Computed values

| crystal | space group | case | functional | shortest distance from Ga to the nearest Ga [Å] | shortest distance from Ga to the nearest Ru [Å] | shortest distance from Ru to the nearest Ru [Å] |
|---|---|---|---|---|---|---|
| Ru | P63/mmc | randomly placed Ga atoms on Ru sites, 12.0 per 100 lattice sites | DFT (PBEsol) | 2.67 | 2.58 | 2.54 |